Calculated properties

crystal, space group, case, theory, remark, electron band mass [m_e], experiment
HZO, "Pc, No. 7", -, PBE, -, 1.61, -
Ga₄PAs₃, "R3m, No. 160", uniaxial strain ε = -3% along [0001], PW91, -, 0.05, "GaP0.25As0.75 (alloy, F-43m): electron mass = 0.15 m_e (5.7e+18 carriers per cm³, 300 K, n-type, reflectivity and Faraday rotation)"
HfSnS4, P-3m1, +1.6% uniaxial strain along [11-20], rev-vdW-DF2, doubtful, 0.46, -
SiO2, Fd-3m, +2.4% uniaxial strain along [001], GLLB-SC, -, 0.62, "SiO2 (amorphous): electron mass = 0.5 m_e (film, tunnelling effective mass, thermally grown thin oxide, Fowler-Nordheim tunnelling)"
AlGaBN₃, "P3m1, No. 156", -, PBE, -, 0.41, -
TiO2(B), C2/m, +1.5% biaxial strain in the (001) plane, GFN1-xTB (tight binding), doubtful, 2.65, "unstrained TiO2 (anatase, I41/amd): electron mass = 1 m_e (single crystal)"
PbMg₄SiO₈, "F4̄3m, No. 216", -, optB88-vdW, -, 0.22, -
Pt₃Cs₂S₂Se₂, "Fmm2, No. 42", "uniaxial ε_[100] = +3%, ε_⊥ = 0", PBEsol, doubtful, 0.98, -